Calculations on rhombohedral Bi2GeTe4(0001) grown on tetragonal PbF4(001) with r2SCAN+rVV10 with HSE06 band edges yield a barrier height for holes going from Bi2GeTe4 to PbF4 of 3.53 eV and a barrier height for electrons going from PbF4 to Bi2GeTe4 of 0.117 eV.
With r2SCAN+rVV10 with HSE06 band edges, we obtain for Cc Ga2Se3(010) on I-42d CuInS2(110) a barrier height for holes going from Ga2Se3 to CuInS2 of -0.437 eV and a barrier height for electrons going from CuInS2 to Ga2Se3 of 0.431 eV.
Calculations on cubic CdSe(110) grown on orthorhombic GdAlO3(001) with r2SCAN+rVV10 with HSE06 band edges (remark: 4f levels left out) yield a barrier height for holes going from CdSe to GdAlO3 of 1.99 eV and a barrier height for electrons going from GdAlO3 to CdSe of -3.46 eV.
Calculations on F-43m GaSb(110) on Fm-3m HfO2(110), fit 2 with r2SCAN+rVV10 with HSE06 band edges yield a barrier height for holes going from GaSb to HfO2 of 3.33 eV and a barrier height for electrons going from HfO2 to GaSb of -1.49 eV.
Calculations on orthorhombic CaTiO3(010) grown on cubic LiBr(100) with r2SCAN+rVV10 with HSE06 band edges yield a barrier height for holes going from CaTiO3 to LiBr of -0.891 eV and a barrier height for electrons going from LiBr to CaTiO3 of -3.10 eV.
Calculations on Fm-3m Tl2PtCl6(110) on Cmce KO(010) with r2SCAN+rVV10 with HSE06 band edges yield a barrier height for holes going from Tl2PtCl6 to KO of -1.31 eV and a barrier height for electrons going from KO to Tl2PtCl6 of -2.99 eV.
With r2SCAN+rVV10 with HSE06 band edges, we obtain for Fm-3m Li3Sb(111) on R-3c Al2O3(01-12), fit 2 a barrier height for holes going from Li3Sb to Al2O3 of 5.01 eV and a barrier height for electrons going from Al2O3 to Li3Sb of -2.16 eV.
Calculations on trigonal ZrSe2(0001) grown on hexagonal ZnO(0001)A with r2SCAN+rVV10 with HSE06 band edges yield a barrier height for holes going from ZrSe2 to ZnO of 2.13 eV and a barrier height for electrons going from ZnO to ZrSe2 of 0.458 eV.
Calculations on cubic Xe(111) grown on tetragonal CaCrO4(100) with r2SCAN+rVV10 with HSE06 band edges yield a barrier height for holes going from Xe to CaCrO4 of 0.475 eV and a barrier height for electrons going from CaCrO4 to Xe of 3.88 eV.
Calculations on orthorhombic Cu2HgSiS4(110) grown on orthorhombic SrIn2O4(001) with r2SCAN+rVV10 with HSE06 band edges yield a barrier height for holes going from Cu2HgSiS4 to SrIn2O4 of 1.75 eV and a barrier height for electrons going from SrIn2O4 to Cu2HgSiS4 of -0.0969 eV.
With r2SCAN+rVV10 with HSE06 band edges, we obtain for tetragonal LaOF(100) grown on tetragonal CuGaSe2(110) a barrier height for holes going from LaOF to CuGaSe2 of -2.84 eV and a barrier height for electrons going from CuGaSe2 to LaOF of 2.18 eV.
Calculations on orthorhombic Pb2OClF(010) grown on tetragonal AlInP2(112) [zincblende (110)], lattice match 4 with r2SCAN+rVV10 with HSE06 band edges yield a barrier height for holes going from Pb2OClF to AlInP2 of -1.76 eV and a barrier height for electrons going from AlInP2 to Pb2OClF of -0.612 eV.